We ran DFT (PBEsol) on MgZnO2 [P4/mmm] (at 5 GPa) and found that its calculated band gap is 1.72 eV. Measurements on Mg0.5Zn0.5O (alloy) find a band gap of 4.5 eV (film, metastable solid solution).
When LaCu2SiAs [I4mm] is calculated with DFT (r2SCAN), the density of states within about 0.2 eV of the Fermi level is 0.258 states/eV per atom, the Drude plasma energy (mean over directions) is 3.033 eV, the Drude plasma energy (in the basal plane) is 3.289 eV, the Drude plasma energy (along c) is 2.442 eV, the resistivity times mean free path, ρλ (mean over directions) is 31.94 10⁻¹⁶ Ω m² and the resistivity times mean free path, ρλ (in the basal plane) is 27.97 10⁻¹⁶ Ω m².
We ran DFT (PBEsol) on InGa2Al2As5 [I-4m2] (remark: without LO-TO splitting) and found that its top optical phonon is 374 cm⁻¹.
When PbGa2S2Se2 [Cccm] is calculated with DFT (r2SCAN) (remark: without LO-TO splitting), the top optical phonon is 379 cm⁻¹.
We ran PET-OMat-S (machine-learned potential) on BaSrBiVO6 [R3] (remark: doubtful: the cell is unstable against strain in DFT) and found that its elastic constant C11 is 141.7 GPa, its elastic constant C12 is 67.05 GPa, its elastic constant C13 is 28.76 GPa, its elastic constant C33 is 86.13 GPa and its elastic constant C44 is 3.96 GPa.
We ran DFT (PBEsol) on InGaAsSb [P21/m] and found that its density is 6.679 g/cm³, its mean distance to the nearest neighbour is 2.669 Å, its lattice constant a is 3.802 Å, its lattice constant b is 4.974 Å, its lattice constant c is 10.06 Å and its β of the conventional cell is 94.94 °.
When RaPbWO6 [P312] is calculated with r²SCAN+rVV10, the energy of formation is -2.13 eV per atom.
We ran HSE06+D3(BJ) on VSn2S6 [R-3] and found that its density of states within about 0.2 eV of the Fermi level is 0.247 states/eV per atom.
When W6PtAl [Pm-3] is calculated with hybrid DFT (HSE06), the energy of formation is -0.05 eV per atom.
When VWCN [P3m1] (uniaxially strained by +1.6% along [11-20]) is calculated with DFT (r2SCAN) (remark: doubtful), the electron-phonon coupling constant λ is 0.105 and the electrons' mean free path at 300 K is 17.42 nm.
We ran DFT (r2SCAN) on C5Sn3 [R3m] and found that its volume is 13.9 Å³ per atom.
When MgIn2S4 [I-4] is calculated with r²SCAN+D3(BJ), the mean electron mass is 0.27 electron masses.
When Hf2TiSb [P4/mmm] is calculated with hybrid DFT (HSE06), the density of states within about 0.2 eV of the Fermi level is 0.561 states/eV per atom, the spin polarisation near the Fermi level is 26.93 % and the largest spin moment on one atom is 1.391 μB.
We ran PET-OMat-S (machine-learned potential) on ZrSn2C3 [Imm2] and found that its volume is 16.6 Å³ per atom.
When SrRuO3 [I4/mcm] is calculated with PBEsol+DMFT, the largest lasting moment of a d shell in the paramagnet is 1.196 μB, the largest instantaneous moment of a d shell is 1.845 μB and the mass enhancement of the quasiparticles is 2.574.
We ran DFT (r2SCAN) on AgAl3As2Se2 [P-4m2] and found that its hole mass (harmonic mean over directions) is 0.416 m_e.
We ran r²SCAN-L on Sc2AgIn [P4/mmm] (at 1 GPa) and found that its density of states within about 0.2 eV of the Fermi level is 0.851 states/eV per atom and its mean Fermi velocity is 2.998 10⁵ m/s.
When NiCuSn4 [P4/mmm] is calculated with DFT (r2SCAN), the lowest optical phonon at the zone centre (negative if imaginary) is 64.27 cm⁻¹.
When ScSeO [Cmce] is calculated with hybrid DFT (HSE06) (remark: doubtful), the calculated band gap is 0.40 eV.
We ran HSE06+BSE on LiBaIrH6 [F-43m] and found that its binding energy of the lowest direct exciton is 0.971 eV and its refractive index at 589 nm with excitons is 2.186.
We ran LAK on Ti2SiN [R-3m] and found that its volume is 12.8 Å³ per atom.
We ran hybrid DFT (HSE06) on cadmium aluminum selenide (CdAl2Se4) [Cccm] (remark: without LO-TO splitting) and found that its top optical phonon is 428 cm⁻¹.
We ran HSE12 on ScTiIrGa [P4mm] and found that its lowest optical phonon at the zone centre (negative if imaginary) is 98.25 cm⁻¹.
We ran hybrid DFT (HSE06) on TaAu [P4/mmm] (remark: doubtful: it includes the strain energy of another functional's geometry) and found that its energy of formation is -0.02 eV per atom.